Calculations on (cyclopentadienyl)tris(dimethylamido)hafnium adsorbed on a full inhibitor layer of butylphosphonic acid (bound by BuPO3H2 → PC4H10O3* + ½ H2; 5.7 per nm²), less one molecule per cell, on bare Ru(0001) (1.57 nm² cell) with rev-vdW-DF2//r²SCAN+rVV10 (remark: not checked against measurements; the reference layer relaxed to a lower form) yield a molecular adsorption energy (negative if bound) of -0.56 eV.
Calculations on (benzene)(1,3-cyclohexadiene)ruthenium adsorbed on a full inhibitor layer of acetic acid (bound by AcOH + OH* → C2H3O2* + H2O; 3.4 per nm²) on non-crystalline SiO$_2$ with 4.1 surface OH groups per square nanometer (A = 1.45 nm² per cell) with optB88-vdW//r²SCAN+rVV10 (remark: not checked against measurements; one patch of a glass that a learned potential made; the slab has a lower form) yield a molecular adsorption energy (negative if bound) of -0.96 eV.
Calculations on (benzene)(1,3-cyclohexadiene)ruthenium adsorbed on a full inhibitor layer of acetic acid (bound by AcOH → C2H3O2* + ½ H2; 5.6 per nm²), less one molecule per cell, on bare (100) face of TiN (A = 1.78 nm² per cell) with optB88-vdW//r²SCAN+rVV10 (remark: not checked against measurements; its electronic state is in doubt) yield a molecular adsorption energy (negative if bound) of -1.23 eV.
Calculations on 2,2,6,6-tetramethyl-3,5-heptanedione (enol) adsorbed on amorphous Si$_3$N$_4$, surface groups: 4.3 NH$_2$/nm² + 4.3 NH/nm² (A = 2.33 nm² per cell) with ωB97M-V//r²SCAN+rVV10 (remark: not checked against measurements; one patch of a glass that a learned potential made; the slab has a lower form) yield a molecular adsorption energy (negative if bound) of -0.98 eV.
With rev-vdW-DF2//r²SCAN+rVV10, we obtain for bis(cyclopentadienyl)dimethylhafnium adsorbed on a full inhibitor layer of acetic acid (bound by AcOH → C2H3O2* + ½ H2; 7.4 per nm²), less one molecule per cell, on bare tungsten(110) (A = 1.48 nm² per cell) (remark: not checked against measurements) a molecular adsorption energy (negative if bound) of -0.40 eV.
With r²SCAN+rVV10, we obtain for tetrakis(dimethylamido)hafnium adsorbed on a full inhibitor layer of benzotriazole (bound by benzotriazole → C6H4N3* + ½ H2; 4.7 per nm²) on bare Cu(111) (1.48 nm² cell) (remark: not checked against measurements) a molecular adsorption energy (negative if bound) of -0.70 eV.
With ωB97M-V//r²SCAN+rVV10, we obtain for H2O adsorbed on a full inhibitor layer of ethanethiol (bound by EtSH + OH* → C2H5S* + H2O; 3.3 per nm²) on non-crystalline HfO$_2$ with 6.7 surface OH groups per square nanometer (A = 1.19 nm² per cell) (remark: r2SCAN+rVV10 missed its lab check on layers' densities and losses; one patch of a glass that a learned potential made; the reference surface relaxed to a lower form) a molecular adsorption energy (negative if bound) of -0.76 eV.
With HSE06-D3(BJ)//r²SCAN+rVV10, we obtain for MoCl5 adsorbed on a full inhibitor layer of butanoic acid (bound by nPrCOOH + OH* → C4H7O2* + H2O; 4.5 per nm²), less one molecule per cell, on amorphous Al2O3 with 7.2 OH per nm² (1.11 nm² cell) (remark: not checked against measurements; one patch of a glass that a learned potential made; the reference layer relaxed to a lower form; the slab has a lower form) a molecular adsorption energy (negative if bound) of -1.47 eV.
With optB88-vdW//r²SCAN+rVV10, we obtain for tetrakis(dimethylamido)titanium adsorbed on bare molybdenum(110) (A = 1.12 nm² per cell) (remark: not checked against measurements) a molecular adsorption energy (negative if bound) of -3.11 eV.